Calculated properties

* AlSb grown at 900 °C (anion share 0.5) with Zn at a doping level of 10^18.65 cm⁻³: our DFT code (r2SCAN) common logarithm of the number of holes per cubic centimeter 18.65, acceptor depth 0.0334 eV, supersaturation Δμ -0.915 eV
* aluminum-doped 4H-SiC with a doping concentration of 10^18.9 cm⁻³, grown at 2200 °C, an anion share of 1 and a hydrogen pressure of 10^−1 bar: VASP (PBEsol) (remark: hydrogen from H2 or its compound with the anion, whichever gives it the lower chemical potential) common logarithm of the number of holes per cubic centimeter 18.16, acceptor depth 0.160 eV, supersaturation Δμ -1.38 eV
* GaAs, doped with 10^17 cm⁻³ Zn, grown at 700 °C with anion share 0.4: our DFT code (r2SCAN) common logarithm of the number of holes per cubic centimeter 16.98, acceptor depth 0.0222 eV, supersaturation Δμ -1.25 eV
* magnesium-doped GaP with a dopant concentration of 10^18.3 cm⁻³, grown at 900 °C with anion share 0.6 and a hydrogen partial pressure of 10^0 bar: VASP (PBEsol with hybrid band edges) common logarithm of the number of holes per cubic centimeter 18.15, acceptor depth 0.0392 eV, log10 of the compensating charge density in cm⁻³ 17.01, supersaturation Δμ 0.105 eV
* germanium containing 10^20 aluminum atoms per cm³, grown in a 10^−1 bar hydrogen atmosphere at 900 °C and then heat-treated at 300 °C: our DFT code (r2SCAN) common logarithm of the number of holes per cubic centimeter 20.00, acceptor depth 0.00709 eV, supersaturation Δμ -0.599 eV
* GaSb grown at 650 °C (anion share 0.5) with Zn at a doping level of 10^19 cm⁻³: VASP (PBEsol) common logarithm of the number of holes per cubic centimeter 19.53, acceptor depth 0.0105 eV, log10 of the compensating charge density in cm⁻³ 14.59, base-10 logarithm of the equilibrium solubility in cm⁻³ 20.66, supersaturation Δμ -0.719 eV
* SnS doped to 10^19.7 cm⁻³ with sodium, grown at 500 °C in 10^−4 bar of hydrogen with the anion chemical potential a fraction 1 of the way from the anion-poor to the anion-rich limit, and subsequently annealed at 350 °C: VASP (PBEsol) (remark: hydrogen from H2 or its compound with the anion, whichever gives it the lower chemical potential) common logarithm of the number of holes per cubic centimeter 19.86, log10 of the compensating charge density in cm⁻³ 12.8, base-10 logarithm of the equilibrium solubility in cm⁻³ 20.48, supersaturation Δμ -0.279 eV
* aluminum-doped 4H-SiC with a doping concentration of 10^17.2 cm⁻³, annealed at 1200 °C after growth at 1300 °C, an anion share of 1 and a hydrogen pressure of 10^−1 bar: VASP (PBEsol with hybrid band edges) (remark: hydrogen from H2 or its compound with the anion, whichever gives it the lower chemical potential) common logarithm of the number of holes per cubic centimeter 15.38, base-10 logarithm of the equilibrium solubility in cm⁻³ 18.77, supersaturation Δμ -0.934 eV
* CuI doped with sodium (10^19.4 cm⁻³) and silver (10^18.4 cm⁻³) and annealed at 200 °C following growth at 200 °C in 10^−3 bar of hydrogen with anion share 1: VASP (PBEsol with hybrid band edges) (remark: hydrogen from H2 or its compound with the anion, whichever gives it the lower chemical potential) common logarithm of the number of holes per cubic centimeter 19.03, log10 of the compensating charge density in cm⁻³ 16.1, base-10 logarithm of the equilibrium solubility in cm⁻³ 15.68, supersaturation Δμ 0.349 eV
* GaSe, doped with 10^18 cm⁻³ Zn, grown at 900 °C with anion share 0.7: our DFT code (r2SCAN) common logarithm of the number of holes per cubic centimeter 17.29, log10 of the compensating charge density in cm⁻³ 15.08, base-10 logarithm of the equilibrium solubility in cm⁻³ 18.84, supersaturation Δμ -0.327 eV
* GaAs grown at 900 °C (anion share 0.65) with Be at a doping level of 10^20.6 cm⁻³: VASP (PBEsol with hybrid band edges) common logarithm of the number of holes per cubic centimeter 20.27, acceptor depth 0.0202 eV, log10 of the compensating charge density in cm⁻³ 19.89, supersaturation Δμ 0.0231 eV
* 4H-SiC:Al,Ge ([Al] = 10^19.6 cm⁻³, [Ge] = 10^19 cm⁻³, growth temperature 2000 °C, anion share 1): HSE06 defect energies in mass action common logarithm of the number of holes per cubic centimeter 18.42, supersaturation Δμ -0.396 eV
* gallium-doped germanium grown at 900 °C with a dopant concentration of 10^20 cm⁻³: our DFT code (r2SCAN) common logarithm of the number of holes per cubic centimeter 20.00, acceptor depth 0.00847 eV, supersaturation Δμ -0.715 eV
* ZnTe grown at 900 °C (anion share 0.4) with P at a doping level of 10^18 cm⁻³: HSE (33% exact exchange) defect energies with mass action common logarithm of the number of holes per cubic centimeter 17.87, log10 of the compensating charge density in cm⁻³ 13.58, supersaturation Δμ -0.574 eV
* 400 °C-annealed InAs with a GaAs content of 47% and zinc doping of 10^18.7 cm⁻³ (growth conditions: 900 °C, anion share 0.6, 10^−1 bar hydrogen): our DFT code (r2SCAN) common logarithm of the number of holes per cubic centimeter 18.70, acceptor depth 0.0188 eV, base-10 logarithm of the equilibrium solubility in cm⁻³ 20.63, supersaturation Δμ -0.867 eV
* ZnSe grown at 720 °C (anion share 1) with Li at a doping level of 10^17.5 cm⁻³: our DFT code (r2SCAN) common logarithm of the number of holes per cubic centimeter 17.42, acceptor depth 0.0820 eV, log10 of the compensating charge density in cm⁻³ 13.33, supersaturation Δμ -0.877 eV